DFT results

r²SCAN-D4/SMD//B3LYP-D4 with no outer waters gives [TiCl3(H2O)3]+ + Cl- = [TiCl4(H2O)2] + H2O (aqueous) (remark: the same calculation in ωB97M-V/SMD missed its lab check; the method's mean absolute error on like measurements is 8.8 log units) a log K for binding at 25 °C of 11.6.
r²SCAN-D4/SMD//B3LYP-D4 with no outer waters gives the aqueous equilibrium [Ru(H2O)6]³⁺ + C4H4O5²⁻ ⇌ [Ru(C4H4O5)(H2O)4]⁺ + 2 H2O (ligand, in any protonation state: L-malate) (remark: the same calculation in ωB97M-V/SMD missed its lab check; the method's mean absolute error on like measurements is 8.8 log units) a log K for binding at 25 °C of 31.2.
r²SCAN-D4/SMD//B3LYP-D4 with 12 explicit outer waters predicts that [Fe(H2O)6]³⁺(aq) + NO3⁻(aq) ⇌ [Fe(NO3)(H2O)5]²⁺(aq) + H2O (ligand, in any protonation state: nitrate) (remark: the same calculation in ωB97M-V/SMD missed its lab check; the method's mean absolute error on like measurements is 1.9 log units) has a log K for binding at 25 °C of 1.2.
DLPNO-CCSD(T)/CBS//B3LYP-D4 plus ωB97M-V/SMD solvation with no outer waters gives the reaction of the [Cu(H2O)4]⁺ cation with the C4H5NO4²⁻ dianion in water to produce [Cu(C4H5NO4)(H2O)]⁻ plus 3 H2O (ligand, in any protonation state: L-aspartate) (remark: the same calculation in ωB97M-V/SMD missed its lab check; the method's mean absolute error on like measurements is 9.5 log units) a log K for binding at 25 °C of 16.0.